Computed values

crystal  space group  theory  mean density of states in a window of roughly ±0.4 eV centred on EF [states/eV per atom]  largest local spin magnetic moment μ_spin [μB]
TiMn2Pt  P4/mmm  r2SCAN+rVV10  0.907  3.728